Simulation summary

Task: estimate the PBE0-D3(BJ) result for gaseous [AgI]2.
Answer: shortest Ag-I bond in the coordination sphere of the central atom 2.737 angstrom, maximum centre–ligand Ag–I bond distance 2.741 angstrom, intrinsic atomic orbital (IAO) charge of the central Ag atom 0.51 e, Bader charge of the central Ag atom 0.38 e and internuclear distance between the central atoms 2.777 angstrom